DFT results

BaSrMgS2Br2 (Cmcm); DFT-r2SCAN; volume per atom 28.3 Å3/atom
FeNb2O6 (C2/m), (010) facet, 7.5 Å film; DFT-HSE06; surface energy per unit area 0.79 J/m^2
Zr3Ti3Ge2Si (P-62m), (10-10) surface, 12.1 Å film; DFT-PBEsol; work function 3.64 eV
BaAg3In4 (P4/mmm), neutral vacancy on the silver sublattice (8-fold site), 32-atom cell, from the pure elements; DFT-PBEsol; formation energy E_f 0.50 eV
TlSe-type InGaTe2, rhodium substituting for indium, 1 in 8; r2SCAN+rVV10; total magnetic moment per cell 1.943 μB; largest local magnetic moment (spin contribution) 1.572 μB
Ga6AlSb7 (R3), neutral Sb vacancy (site 3 of 3), 28-atom cell; DFT-r2SCAN (remark: doubtful: the moment doesn't fit the electron count, so bands are partly filled on this k-mesh); total magnetic moment per cell 0.500 μB; largest local magnetic moment (spin contribution) 0.050 μB
CuSnSb (P3m1); DFT-r2SCAN; heat of formation 0.12 eV per atom
SnNi2Se3 (P-3m1); MACE-MPA-0 (machine-learned potential); volume per atom 19.4 Å3/atom
AlSb (P42/mnm), (100) facet, 7.5 Å film; PBEsol+D3(BJ); valence band maximum below the vacuum level 4.49 eV; vs lab value: AlSb (F-43m): ionisation energy = 5.2 eV
Pt2NiCu3 (C2/m), (110) facet, 10.1 Å film; vdW-DF-C09; work function 4.62 eV
LaScNi2Ga2 (P-3m1), (10-10) facet, 3.7 Å film; r2SCAN+rVV10; surface energy per unit area 1.84 J/m^2
InSbSe2 (R-3m), bromine substituting for selenium, 1 in 14; DFT-r2SCAN; substitutional energy 0.11 eV
L12 MnPd3 (Pm-3m); HISS; calculated energy band gap 0.00 eV
FrZnAs (P-6m2), (11-20) facet, 8.5 Å film; r2SCAN+SOC (remark: doubtful: it includes the strain energy of another functional's geometry); surface energy per unit area 0.30 J/m^2
Y5RuIr4 (P4/mmm), (110) facet, 7.2 Å film; r2SCAN+SOC (remark: doubtful); density of states within about 0.2 eV of the Fermi energy 0.637 states/eV per atom
ScCuIn (P63/mmc), yttrium substituting for scandium, 1 in 12; DFT-r2SCAN; cell length a 4.503 Å; c lattice constant 6.481 Å; avg. dopant–NN distance (14 neighbors) 3.150 Å; relative change in volume per atom 1.429 %
Cs2ReFBr5 (I4mm), (100) facet, 3.7 Å film; r2SCAN+D3(BJ) (remark: not the ground state); surface energy per unit area 0.19 J/m^2
Li3LaBi2 (C2/m); DFT-r2SCAN; calculated energy band gap 0.34 eV
Al5P2As2Sb (Cm), Te substituting for P (site 1 of 2), 1 in 10; r2SCAN+D3(BJ)-ATM; substitutional energy 1.51 eV
Nb2BAs (P63/mmc), (11-20) facet, 5.0 Å film; SevenNet-0 (machine-learned potential); surface energy per unit area 2.23 J/m^2
Ti2RuSi2 (P4/mbm); SG4; heat of formation -0.89 eV per atom
W3Si5C8 (Pm); r2SCAN+SOC (remark: doubtful: the cell's symmetry or starting geometry may have kept it from a lower structure); density of states within about 0.4 eV of the Fermi energy 0.328 states/eV per atom
BaAgF5 (P-1), oxygen substituting for fluorine (site 2 of 5), 1 in 20; r2SCAN+D3(BJ)-ATM (remark: doubtful: the result may have an error that comes from the set-up or the analysis); calculated maximum gap around the Fermi energy 1.240 eV
SrBa2NSb (P4/mmm); DFT-r2SCAN; volume per atom 31.7 Å3/atom